Computed values

We ran LDA on the (100) surface of MgZnGa (C2/m) (11.3 Å film) and found that its work function is 3.9 eV. When the point defect Al_{Y} (q = 0) in CsCl-type AlY (32-atom supercell) is calculated with LDA, the density of states within about 0.4 eV of the Fermi level is 0.482 states/eV per atom.